Zr2MoWO10 (Cm) was studied in MACE-MPA-0 (machine-learned potential) (remark: doubtful: the cell and its end members may not have kept one structure), where its mixing energy relative to ZrMoO5 and ZrWO5 in the Pm structure equals 0.456 meV per atom.